[harmonic transition-state theory on r2SCAN+rVV10//rev-vdW-DF2] BH2Br* dissociation to BH2* + Br* at the (110) surface of tungsten (remark: the same calculation in rev-vdW-DF2 missed its lab check on barriers): log10(k_f/s⁻¹) at 200 °C = 12.5, log10(k_f/s⁻¹) at 300 °C = 12.6, log10(k_f/s⁻¹) at 400 °C = 12.6, lg(k_rev/s⁻¹) at 300 °C, site-normalised, unit coverages = 2.1, log10 of the reactive sticking probability at 300 °C = 0.0